First-principles data

r²SCAN predicts that La2Pt7Al12 (space group P-6, no. 174) has a CIELAB lightness L* of 75, a CIELAB a* (+ red, − green) of 1, a color parameter b* of 3 and a C* of 3.
r²SCAN gives Pd4Cu3Si (space group I4/mmm, no. 139) a CIELAB lightness L* of 81, a CIELAB a* (+ red, − green) of 1, a color parameter b* of 8 and a C* of 8.